Relaxed structures from a DFT study of Ti on Si's site at the Si core of the 90° Shockley partial in SiC (F-43m)

They can include metastable forms and reference structures, such as a clean host or a free molecule. Learned potentials proposed many of the starting structures, and made any amorphous part.

The defect in the dipole's cell (C288Si287Ti, charge +2), relaxed in r2SCAN:
576
Lattice="15.0888 -15.1411 0.0158 16.9147 15.1411 -0.0209 0 0 12.3218" pbc="T T T"
C 12.055 -10.418 0.009
C 8.446 -7.884 0.016
C 15.647 -5.363 0.004
C 20.929 -5.378 0.005
Si 22.702 -4.783 0.021
Si 6.598 -4.703 0.011
Si 17.435 -4.732 0.002
C 22.754 -2.899 0.022
C 27.846 -2.917 0.006
C 6.427 -2.814 0.008
C 12.207 -2.828 0.003
Si 2.866 -2.2 0.008
Si 14.042 -2.204 0.003
C 2.616 -0.307 0.023
C 14.284 -0.317 0.004
Si 5.995 0.412 0.01
C 16.273 2.211 -0.004
C 27.268 2.156 0.004
Si 18.079 2.844 -0.007
Si 29.042 2.828 -0.008
Si 12.822 2.898 -0.003
C 18.151 4.733 -0.001
C 23.549 4.682 0.027
C 12.862 4.761 0.004
Si 25.352 5.327 0.004
Si 14.629 5.378 0.001
Si 19.949 5.353 0.003
C 9.339 7.244 -0.004
C 14.634 7.254 0.004
C 19.965 7.252 0.001
Si 11.104 7.856 0.018
Si 16.4 7.887 -0.002
Si 21.755 7.881 0.006
C 11.082 9.716 0.046
C 16.362 9.774 -0.006
C 21.728 9.784 -0.004
Si 12.828 10.356 0.004
Si 18.125 10.406 -0.009
C 18.027 12.298 -0.017
Si 10.918 0.489 0.119
Si 23.544 2.755 0.064
Si 24.524 -2.323 0.169
C 25.058 -0.5 0.605
Si 8.776 0.52 1.172
C 26.591 -0.494 1.315
C 13.053 -12.937 1.545
Si 14.81 -12.293 1.548
C 14.738 -10.406 1.547
C 20.026 -10.357 1.534
Si 16.502 -9.766 1.546
C 11.133 -7.892 1.548
C 16.492 -7.883 1.545
C 21.776 -7.878 1.539
Si 12.932 -7.259 1.548
Si 23.546 -7.288 1.549
Si 18.261 -7.246 1.544
C 12.972 -5.356 1.549
C 18.294 -5.366 1.543
C 7.558 -5.297 1.546
Si 9.39 -4.686 1.526
Si 14.777 -4.732 1.546
Si 20.069 -4.75 1.545
C 20.151 -2.867 1.538
C 9.498 -2.776 1.538
C 14.886 -2.838 1.548
Si 11.36 -2.179 1.546
Si 16.702 -2.205 1.538
C 22.17 -0.381 1.487
C 16.934 -0.318 1.524
Si 18.762 0.313 1.496
Si 30.172 0.313 1.509
C 3.253 2.235 1.533
C 13.64 2.219 1.539
C 18.957 2.2 1.526
C 8.445 2.328 1.468
Si 20.795 2.805 1.532
Si 4.967 2.925 1.511
Si 15.425 2.853 1.538
Si 10.201 2.954 1.524
C 15.492 4.737 1.541
C 20.845 4.71 1.541
C 26.244 4.664 1.538
C 10.217 4.796 1.537
Si 6.693 5.412 1.508
Si 11.989 5.385 1.542
Si 17.275 5.369 1.539
C 17.289 7.259 1.54
C 22.669 7.251 1.548
Si 13.748 7.875 1.546
Si 19.07 7.888 1.539
C 13.714 9.75 1.547
C 19.039 9.786 1.535
Si 15.462 10.395 1.535
Si 20.816 10.425 1.535
C 15.371 12.281 1.523
Si 17.107 12.928 1.522
C 16.894 14.821 1.517
Si 11.131 -9.809 1.551
Si 7.547 -7.238 1.558
C 23.543 -5.444 1.558
Si 25.293 -4.836 1.624
C 3.805 -2.814 1.563
Si 21.926 -2.27 1.552
Si 26.966 -2.329 1.553
Si 5.581 -2.153 1.567
C 5.316 -0.257 1.6
C 11.724 -0.303 1.589
Si 13.494 0.334 1.556
Si 3.453 0.354 1.557
Si 26.268 2.725 1.55
Si 22.654 5.326 1.566
C 11.988 7.244 1.555
C 25.264 -2.994 1.714
C 24.383 2.107 1.655
Si 23.92 0.232 1.867
C 9.064 -0.275 2.93
Si 8.607 -2.13 3.04
C 29.281 -0.337 3.009
Si 21.341 0.27 3.017
Si 27.4 0.264 2.961
Si 7.579 2.961 3.015
C 7.578 4.803 3.045
C 15.714 -12.925 3.088
Si 17.456 -12.276 3.089
C 12.051 -10.425 3.088
C 17.394 -10.398 3.086
Si 13.832 -9.784 3.087
Si 19.144 -9.75 3.082
C 8.444 -7.888 3.096
C 13.825 -7.889 3.086
C 19.132 -7.883 3.083
Si 15.608 -7.256 3.085
Si 20.895 -7.268 3.08
Si 10.242 -7.247 3.09
C 15.649 -5.366 3.084
C 20.905 -5.414 3.084
C 10.269 -5.325 3.085
Si 22.671 -4.843 3.091
Si 6.654 -4.65 3.09
Si 12.092 -4.717 3.091
Si 17.435 -4.733 3.083
C 22.677 -3.018 3.088
C 27.849 -2.903 3.101
C 12.191 -2.813 3.107
C 17.538 -2.846 3.08
C 6.649 -2.674 3.084
Si 2.86 -2.203 3.092
Si 14.039 -2.2 3.094
Si 19.329 -2.222 3.076
C 2.632 -0.307 3.091
C 14.288 -0.311 3.104
C 19.544 -0.334 3.055
Si 0.817 0.328 3.072
Si 16.107 0.326 3.08
Si 10.864 0.362 3.092
C 11.01 2.241 3.061
C 16.28 2.212 3.076
C 21.656 2.157 3.095
C 27.244 2.162 3.063
C 5.825 2.347 3.062
Si 18.087 2.843 3.071
Si 29.031 2.817 3.059
Si 12.791 2.862 3.073
C 12.844 4.737 3.082
C 18.157 4.736 3.077
C 23.545 4.68 3.128
Si 25.352 5.323 3.086
Si 9.342 5.407 3.072
Si 14.619 5.367 3.08
Si 19.957 5.357 3.081
C 14.628 7.245 3.084
C 9.337 7.254 3.081
C 19.977 7.264 3.079
Si 11.108 7.851 3.1
Si 16.396 7.883 3.079
Si 21.772 7.9 3.084
C 11.091 9.7 3.128
C 16.36 9.771 3.076
C 21.764 9.829 3.074
Si 12.827 10.359 3.093
Si 18.123 10.405 3.073
C 18.023 12.297 3.066
Si 14.465 12.916 3.054
Si 5.97 0.512 3.165
Si 23.533 2.756 3.184
Si 24.358 -2.347 3.266
C 23.844 -0.513 3.73
Si 8.139 0.527 4.3
C 22.305 -0.501 4.403
C 26.734 -0.381 4.546
C 13.039 -12.94 4.621
Si 14.804 -12.298 4.625
C 14.734 -10.41 4.627
C 20.031 -10.361 4.628
Si 11.15 -9.788 4.63
Si 16.5 -9.77 4.626
C 11.144 -7.882 4.627
C 16.49 -7.886 4.625
C 21.778 -7.877 4.621
Si 12.938 -7.255 4.626
Si 23.547 -7.278 4.637
Si 7.545 -7.24 4.636
Si 18.258 -7.25 4.622
C 12.978 -5.358 4.625
C 18.289 -5.374 4.623
C 23.545 -5.427 4.644
C 7.552 -5.304 4.633
Si 20.063 -4.763 4.622
Si 9.37 -4.681 4.628
Si 14.782 -4.734 4.625
C 20.138 -2.891 4.619
C 3.816 -2.825 4.622
C 14.894 -2.842 4.627
C 9.405 -2.74 4.637
Si 21.909 -2.327 4.61
Si 26.96 -2.272 4.63
Si 5.593 -2.167 4.625
Si 16.705 -2.206 4.621
C 16.931 -0.318 4.619
Si 13.451 0.345 4.638
Si 18.742 0.317 4.601
Si 30.149 0.309 4.568
Si 3.424 0.355 4.635
C 3.258 2.235 4.617
C 13.629 2.223 4.619
C 18.945 2.206 4.615
C 8.432 2.324 4.558
Si 20.775 2.82 4.619
Si 26.338 2.804 4.636
Si 4.978 2.921 4.622
Si 10.195 2.918 4.593
Si 15.425 2.852 4.615
C 15.49 4.736 4.62
C 20.838 4.72 4.626
C 26.279 4.709 4.621
C 10.213 4.772 4.609
Si 22.647 5.338 4.648
Si 6.697 5.411 4.596
Si 11.984 5.377 4.623
Si 17.276 5.367 4.618
C 11.986 7.237 4.637
C 17.29 7.257 4.619
C 22.665 7.258 4.629
Si 13.748 7.87 4.625
Si 19.071 7.886 4.619
C 13.717 9.742 4.626
C 19.04 9.783 4.612
Si 15.462 10.396 4.614
Si 20.819 10.418 4.613
C 15.37 12.286 4.601
Si 17.108 12.93 4.601
C 16.891 14.823 4.582
Si 25.302 -4.824 4.682
C 25.279 -2.974 4.738
Si 11.304 -2.171 4.65
C 5.224 -0.286 4.671
C 11.57 -0.277 4.682
C 24.557 2.141 4.74
Si 24.988 0.258 4.952
C 7.83 -0.291 6.015
Si 21.514 0.261 6.046
Si 8.331 -2.163 6.11
C 19.632 -0.337 6.1
C 29.362 -0.341 6.123
Si 27.566 0.263 6.079
C 21.688 2.158 6.136
C 5.87 2.261 6.148
Si 7.58 2.949 6.11
C 7.577 4.794 6.131
Si 9.343 5.395 6.149
C 18.036 12.301 6.144
Si 14.469 12.907 6.141
C 15.711 -12.926 6.166
Si 17.454 -12.276 6.171
C 12.056 -10.42 6.17
C 17.395 -10.395 6.166
Si 13.835 -9.78 6.169
Si 19.144 -9.735 6.162
C 8.444 -7.884 6.178
C 13.827 -7.887 6.167
C 19.138 -7.867 6.162
Si 10.244 -7.251 6.166
Si 15.609 -7.255 6.166
Si 20.906 -7.248 6.161
C 15.65 -5.365 6.165
C 20.929 -5.378 6.166
C 10.276 -5.334 6.155
Si 22.702 -4.783 6.182
Si 6.604 -4.706 6.173
Si 12.096 -4.725 6.163
Si 17.437 -4.732 6.163
C 22.754 -2.899 6.183
C 27.845 -2.917 6.167
C 6.531 -2.805 6.168
C 12.197 -2.827 6.163
C 17.544 -2.844 6.16
Si 2.881 -2.201 6.17
Si 14.04 -2.204 6.163
Si 19.342 -2.22 6.152
C 2.638 -0.308 6.179
C 14.28 -0.315 6.163
Si 0.809 0.327 6.154
Si 16.093 0.326 6.151
Si 6.042 0.38 6.199
C 16.272 2.212 6.157
C 27.268 2.156 6.164
C 11.054 2.34 6.152
Si 18.08 2.845 6.154
Si 23.544 2.755 6.225
Si 29.042 2.827 6.153
Si 12.825 2.903 6.157
C 18.151 4.735 6.16
C 23.548 4.682 6.188
C 12.86 4.763 6.164
Si 25.351 5.326 6.165
Si 14.63 5.38 6.162
Si 19.95 5.354 6.164
C 9.34 7.243 6.158
C 14.635 7.255 6.165
C 19.967 7.254 6.162
Si 11.105 7.856 6.179
Si 16.401 7.888 6.159
Si 21.757 7.884 6.167
C 11.082 9.715 6.207
C 16.365 9.776 6.155
C 21.734 9.79 6.157
Si 12.828 10.356 6.165
Si 18.129 10.408 6.153
Si 24.524 -2.323 6.33
Si 10.944 0.506 6.255
C 25.057 -0.5 6.766
Si 8.768 0.52 7.382
C 26.591 -0.494 7.475
C 9.411 -2.74 7.611
C 22.171 -0.381 7.648
C 8.441 2.321 7.634
C 13.053 -12.937 7.704
Si 14.811 -12.293 7.708
C 14.739 -10.407 7.707
C 20.028 -10.361 7.691
Si 11.132 -9.811 7.711
Si 16.503 -9.767 7.706
C 11.134 -7.895 7.706
C 16.493 -7.883 7.705
C 21.775 -7.877 7.698
Si 12.933 -7.261 7.707
Si 23.546 -7.288 7.711
Si 7.546 -7.239 7.72
Si 18.261 -7.246 7.703
C 12.973 -5.358 7.706
C 18.295 -5.367 7.703
C 23.543 -5.444 7.719
C 7.552 -5.3 7.71
Si 9.371 -4.679 7.673
Si 14.779 -4.733 7.705
Si 20.069 -4.75 7.705
C 20.152 -2.867 7.699
C 3.827 -2.814 7.716
C 14.889 -2.839 7.703
Si 21.927 -2.271 7.713
Si 26.965 -2.329 7.714
Si 5.609 -2.154 7.731
Si 11.333 -2.171 7.686
Si 16.704 -2.206 7.697
C 11.705 -0.296 7.742
C 16.932 -0.318 7.684
Si 13.491 0.341 7.71
Si 18.762 0.313 7.657
Si 30.172 0.312 7.667
Si 3.465 0.351 7.722
C 3.258 2.233 7.693
C 13.637 2.223 7.699
C 18.957 2.2 7.687
Si 26.268 2.725 7.711
Si 20.795 2.805 7.693
Si 4.973 2.918 7.678
Si 15.426 2.855 7.699
Si 10.2 2.952 7.694
C 15.492 4.738 7.701
C 20.845 4.71 7.702
C 26.244 4.664 7.699
C 10.216 4.793 7.699
Si 22.654 5.326 7.727
Si 6.692 5.414 7.67
Si 11.989 5.385 7.706
Si 17.275 5.37 7.7
C 11.987 7.243 7.716
C 17.29 7.26 7.7
C 22.668 7.252 7.71
Si 13.748 7.875 7.707
Si 19.071 7.89 7.7
C 13.714 9.749 7.708
C 19.042 9.788 7.696
Si 15.463 10.395 7.696
Si 20.821 10.426 7.697
C 15.371 12.281 7.682
Si 17.108 12.928 7.68
C 16.896 14.821 7.671
Si 25.293 -4.836 7.785
C 5.33 -0.261 7.772
C 24.383 2.107 7.816
C 25.264 -2.994 7.875
Si 23.92 0.232 8.028
C 9.091 -0.277 9.09
Si 27.401 0.264 9.121
C 15.712 -12.925 9.247
Si 17.454 -12.277 9.25
C 12.052 -10.425 9.248
C 17.393 -10.398 9.245
Si 13.833 -9.784 9.247
Si 19.143 -9.749 9.24
C 13.826 -7.889 9.246
C 19.131 -7.882 9.242
Si 15.609 -7.256 9.245
Si 20.894 -7.267 9.241
Si 10.242 -7.247 9.242
C 15.649 -5.366 9.244
C 20.905 -5.413 9.245
C 10.268 -5.322 9.226
Si 12.091 -4.715 9.243
Si 17.435 -4.734 9.243
C 22.677 -3.018 9.249
C 12.19 -2.809 9.242
C 17.538 -2.846 9.24
Si 2.856 -2.202 9.244
Si 14.037 -2.2 9.242
Si 19.329 -2.222 9.237
Si 8.611 -2.121 9.187
C 2.618 -0.307 9.241
C 19.543 -0.334 9.215
C 29.282 -0.337 9.168
Si 0.814 0.326 9.227
Si 16.102 0.327 9.238
Si 21.341 0.27 9.178
C 11.011 2.239 9.225
C 16.279 2.212 9.236
C 27.244 2.162 9.223
C 5.818 2.356 9.228
Si 18.086 2.843 9.232
Si 29.031 2.817 9.219
Si 12.79 2.861 9.239
Si 7.57 2.968 9.183
C 12.844 4.736 9.244
C 18.157 4.736 9.237
C 7.576 4.81 9.204
Si 25.352 5.323 9.247
Si 9.341 5.407 9.236
Si 14.619 5.366 9.242
Si 19.956 5.357 9.242
C 14.628 7.245 9.245
C 9.338 7.255 9.243
C 19.977 7.265 9.24
Si 16.396 7.882 9.24
Si 21.772 7.901 9.246
C 16.359 9.77 9.236
C 21.765 9.83 9.237
Si 18.122 10.404 9.233
C 18.021 12.295 9.221
Si 14.465 12.916 9.214
C 8.444 -7.887 9.257
Si 22.671 -4.842 9.252
Si 6.654 -4.645 9.257
C 27.849 -2.903 9.261
C 6.65 -2.667 9.259
C 14.277 -0.311 9.261
Si 10.864 0.357 9.268
C 21.656 2.157 9.255
Si 23.533 2.756 9.345
C 23.545 4.68 9.288
Si 11.108 7.851 9.262
C 11.091 9.7 9.289
Si 12.827 10.359 9.254
Si 24.358 -2.347 9.427
Si 5.98 0.513 9.357
C 23.844 -0.513 9.891
Si 8.096 0.534 10.424
C 22.304 -0.501 10.564
C 9.49 -2.774 10.71
C 26.736 -0.381 10.707
Si 30.149 0.309 10.728
C 8.432 2.334 10.71
C 16.888 14.823 10.741
C 13.037 -12.94 10.781
Si 14.803 -12.298 10.786
C 14.734 -10.41 10.788
C 20.025 -10.353 10.787
Si 11.15 -9.787 10.79
Si 16.499 -9.77 10.786
C 11.143 -7.879 10.784
C 16.489 -7.886 10.786
C 21.777 -7.875 10.782
Si 12.937 -7.253 10.785
Si 23.547 -7.278 10.798
Si 7.546 -7.239 10.798
Si 18.258 -7.25 10.783
C 12.976 -5.355 10.782
C 18.289 -5.373 10.784
C 23.545 -5.427 10.805
C 7.556 -5.299 10.795
Si 20.062 -4.763 10.783
Si 25.302 -4.824 10.843
Si 9.384 -4.688 10.778
Si 14.78 -4.732 10.783
C 20.137 -2.891 10.781
C 3.791 -2.828 10.775
C 14.889 -2.84 10.782
Si 21.909 -2.327 10.771
Si 26.96 -2.272 10.791
Si 11.331 -2.175 10.797
Si 16.702 -2.205 10.78
Si 5.554 -2.148 10.787
C 5.16 -0.274 10.83
C 16.927 -0.318 10.778
Si 3.401 0.348 10.794
Si 13.442 0.341 10.806
Si 18.74 0.317 10.761
C 3.246 2.236 10.777
C 13.632 2.22 10.78
C 18.944 2.206 10.776
Si 15.423 2.85 10.777
Si 20.775 2.82 10.78
Si 26.339 2.805 10.797
Si 4.962 2.93 10.778
Si 10.192 2.913 10.76
C 15.49 4.735 10.781
C 20.838 4.72 10.787
C 26.28 4.709 10.782
C 10.213 4.77 10.771
Si 22.647 5.338 10.809
Si 6.693 5.413 10.757
Si 11.984 5.376 10.786
Si 17.275 5.366 10.779
C 11.986 7.236 10.798
C 17.288 7.255 10.779
C 22.665 7.258 10.791
Si 13.748 7.869 10.787
Si 19.069 7.884 10.78
C 13.716 9.741 10.787
C 19.036 9.78 10.773
Si 15.461 10.395 10.775
Si 20.812 10.419 10.774
C 15.369 12.285 10.761
Si 17.106 12.929 10.76
C 25.279 -2.974 10.899
C 11.579 -0.28 10.851
C 24.557 2.141 10.901
Si 24.989 0.259 11.113
C 7.737 -0.191 12.14
Si 21.513 0.261 12.207
Si 27.566 0.263 12.241
C 15.706 -12.925 12.329
Si 17.449 -12.275 12.329
C 17.393 -10.394 12.328
Si 13.835 -9.779 12.33
Si 19.142 -9.733 12.323
C 13.825 -7.884 12.328
C 19.137 -7.865 12.324
Si 10.246 -7.251 12.326
Si 15.608 -7.253 12.327
Si 20.906 -7.248 12.323
C 10.282 -5.337 12.315
Si 12.099 -4.724 12.324
C 17.54 -2.843 12.321
Si 19.339 -2.219 12.312
Ti 8.341 -2.13 12.267
C 19.63 -0.337 12.261
C 29.363 -0.34 12.285
Si 0.801 0.326 12.319
Si 16.092 0.325 12.313
C 21.688 2.158 12.297
C 5.849 2.287 12.305
C 11.059 2.334 12.314
Si 7.573 2.947 12.264
C 7.574 4.795 12.29
Si 9.342 5.395 12.308
Si 14.47 12.907 12.303
